GGA-PBEsol predicts that Rb3CrH6 (Fm-3m) has a Hill-averaged shear modulus GH of 13.59 GPa, a Hill Young's modulus EH of 34.05 GPa, a c11 of 50.73 GPa, a c12 of 8.98 GPa, a c44 of 10.13 GPa and a maximum local spin moment of 2.233 μB.
HSE06 predicts that a (11-20) slab of GaZnBa (P6_3/mmc, no. 194) (10.9 Å film) has a N(E) within ~0.2 eV of EF of 0.736 states/eV per atom.
SOGGA11 predicts that a neutral tin-site vacancy (V(Sn)) in Sn2Zn3CdO8 (R-3m, no. 166) (28-atom cell) has a total magnetic moment per cell of 4 μB and a maximum local spin moment of 0.635 μB.
rMS-RPBEl predicts that Zn2Mg2S3Se (P4/mmm, no. 123) has a calculated bandgap of 0.00 eV.